Crystal & Case & Functional & Remark & ΔE_elec (quintet − triplet) [eV] \\
\hline
gaseous RuF2(OH)⁺ & triplet, cation of: difluoro(hydroxo)ruthenium & r²SCAN-D4//ωB97X-D3(BJ) & - & 0.05 \\
gaseous Mo(CO)(PMe3) & name: carbonyl(trimethylphosphine)molybdenum & r²SCAN-D4//ωB97X-D3(BJ) & - & 0.24 \\
gaseous TaMe & name: methyltantalum & ωB97M-V//ωB97X-D3(BJ) & - & 0.49 \\
gaseous Mo(NtBu)H⁻ & triplet, anion of: (tert-butylimido)hydridomolybdenum & B2GP-PLYP-D3(BJ)//ωB97X-D3(BJ) & a ground state's spin is unsure; spin-contaminated & 0.20 \\
gaseous IrF5 & name: iridium pentafluoride & PBE0-D3(BJ)//ωB97X-D3(BJ) & - & 0.19 \\
gaseous Ti(C5Me5)⁻ & triplet, anion of: (pentamethylcyclopentadienyl)titanium & ωB97M-V//ωB97X-D3(BJ) & a ground state's spin is unsure & 0.52 \\
gaseous FeCpCl(CO) & name: carbonylchloro(cyclopentadienyl)iron & r²SCAN-D4//ωB97X-D3(BJ) & a ground state's spin is unsure & 0.44 \\
gaseous PdO2 & name: palladium dioxide & B2GP-PLYP-D3(BJ)//ωB97X-D3(BJ) & a ground state's spin is unsure & 0.02 \\